First-principles data

## Hf2TaIr(110) (space group P4/mmm, No. 123), 6.9 Å film
r2SCAN results
E_vac − E_F: 4.33 eV

## Pt2NiZn(100) (space group I4/mmm, No. 139), 3.9 Å film
MACE-MPA-0 (machine-learned potential) results
surface energy: 1.66 J/m²